Simulation summary

gas-phase oxidative addition Rh(MeCp) + CH4 → RhH(MeCp)(CH3) by ωB97X-D3(BJ) → interatomic distance of the former C–H bond in the product 2.33 Å, C–H Mayer bond order in the product (broken bond) 0.07, Rh–C internuclear separation for the product's new bond 2.03 Å, Mayer bond index for the Rh-C bond formed in the product 0.97, Rh–H internuclear separation for the product's new bond 1.56 Å, Mayer bond index for the Rh-H bond formed in the product 0.88
transition state of the gas-phase abstraction Ru(C6H6)(chd) + Br → Ru(cyclo[CH2CHCHCHCHCH])(C6H6) + HBr, doublet path; chd: 1,3-cyclohexadiene by ωB97X-D3(BJ) → length of the breaking C–H bond 1.52 Å, order of the breaking carbon-hydrogen bond from Mayer analysis 0.34, Br···H separation in the nascent bond 1.59 Å, Mayer bond order of the developing bromine–hydrogen bond 0.65
transition state of the gas-phase abstraction Rh(EtCp)(CO)2 + Br → Rh(cyclo[C(CHCH3)CHCHCHCH])(CO)2 + HBr, doublet PES by ωB97X-D3(BJ) → length of the breaking C–H bond 1.42 Å, order of the breaking carbon-hydrogen bond from Mayer analysis 0.41, Br···H separation in the nascent bond 1.62 Å, Mayer bond order of the developing bromine–hydrogen bond 0.60
reactant complex of the gas-phase abstraction Ru(EtCp)(dmpd) + F → Ru(cyclo[C(CHCH3)CHCHCHCH])(dmpd) + HF, doublet; dmpd: 2,4-dimethylpentadienyl by ωB97X-D3(BJ) → d(C–H) for the bond broken by the reaction 1.10 Å, C–H Mayer BO (bond cleaved in the reaction) 0.93, distance between the F and H atoms that become bonded in the reaction 2.82 Å, F-H MBO (bond formed on reaction) 0.00
reactant complex of the gas-phase abstraction Ru(MeCp)2 + NH2 → Ru(cyclo[C(CH2)CHCHCHCH])(MeCp) + NH3, spin multiplicity 2 by ωB97X-D3(BJ) → d(C–H) for the bond broken by the reaction 1.10 Å, C–H Mayer BO (bond cleaved in the reaction) 0.95, distance between the N and H atoms that become bonded in the reaction 2.63 Å, N-H MBO (bond formed on reaction) 0.00
transition state of the gas-phase abstraction Pt(CH3)2(cod) + O → Pt(CH2)(CH3)(cod) + OH, triplet path; cod: 1,5-cyclooctadiene by ωB97X-D3(BJ) → length of the breaking C–H bond 1.29 Å, order of the breaking carbon-hydrogen bond from Mayer analysis 0.56, O···H separation in the nascent bond 1.25 Å, Mayer bond order of the developing oxygen–hydrogen bond 0.43
the gas-phase abstraction Ru(cod)(CO)3 + CH3 → Ru(cyclo[CH2CH2CHCHCH2CHCHCH])(CO)3 + CH4, cod: 1,5-cyclooctadiene by ωB97X-D3(BJ) → distance between the C and H atoms of the reacting bond in the first reactant 1.10 Å, Mayer bond index for the C-H bond that reacts in the first reactant 0.94, q_Hirshfeld(Ru) in the first reactant 0.27 e, C Hirshfeld charge (reaction site, first reactant) -0.07 e